compound	space group	method	magnetic moment per atom [μ_B/atom]
tetragonal Cu₂PtSi	P4/nmm, #129	r2SCAN	0.00
tetragonal ordered Sn₀.₂₅Ge₀.₂₅Si₀.₅	I-42d, #122	r2SCAN	0.00
hexagonal Co₃In	P6₃/mmc, #194	r2SCAN	1.30
tetragonal ZnMnO₂	I-42d, #122	r2SCAN	0.00
orthorhombic HfFeSi₃	Immm, #71	r2SCAN	0.00
orthorhombic TiGeRuO₆	Pmn2₁, #31	r2SCAN	0.00
monoclinic SnSF₂	P2₁/m, #11	r2SCAN+rVV10	0.00
Fe2TaSi	Fm-3m	r2SCAN+rVV10	0.00
tetragonal Sr₇Fe₂Al₂Ti₄As₂O₁₇	I4/mmm, #139	r2SCAN	0.00
Ti3RuC	P4/mmm	r2SCAN	0.00
tetragonal VZnC	P4/mmm, #123	r2SCAN	0.00
trigonal silicon nitride (Si₃N₄)	P-3m1, #164	r2SCAN	0.00